Calculated properties

| compound | case | method | remark | result |
|---|---|---|---|---|
| He–Ir pair (neutral atoms, isolated) | lowest electronic state found, relative to the separate atoms | scalar-relativistic r2SCAN | not checked against measurements | interatomic potential at 0.1 Å 9432.0 eV; interatomic potential at 0.125 Å 6434.5 eV; interatomic potential at 0.15 Å 4584.9 eV; interatomic potential at 0.2 Å 2535.3 eV; interatomic potential at 0.25 Å 1543.5 eV; interatomic potential at 0.3 Å 1011.8 eV |
| amorphous InGaO_x (In/Ga = 3/1) | O atom (bonded to 1 In and 2 Ga at 1.81 to 2.14 Å), defect-free, quenched sample 3 | LAK on r2SCAN geometries | such values missed their lab check; a learned potential made the glass | C_Q(¹⁷O) 3.77 MHz |
| the sublimation Rh2(cod)2Cl2(s) → Rh2(cod)2Cl2(g) | molecular crystal, space group P21/c, 4 formula units per primitive cell | PBE0-D4//rev-vdW-DF2 | the same calculation in rev-vdW-DF2 missed its lab check on differences between like compounds | vibrationless sublimation energy Δ$_{sub}$E at 0 K 135.7 kJ/mol; enthalpy of sublimation at 298 K, estimated as the static sublimation energy minus 2RT 130.8 kJ/mol; change in D4 dispersion energy on sublimation (static, gas minus crystal) 147.6 kJ/mol |
| H-covered Si(001)-2×1, with one Ge atom just under the site | reaction H* + H* → H2(g) (recombinative desorption) at the two atoms of one dimer (Si-H and Si-H), 2.36 nm² cell | rev-vdW-DF2//r2SCAN+rVV10 | r2SCAN+rVV10 missed its lab check on barriers | reaction barrier 2.51 eV; reverse activation barrier measured from the adsorbed final state 0.62 eV |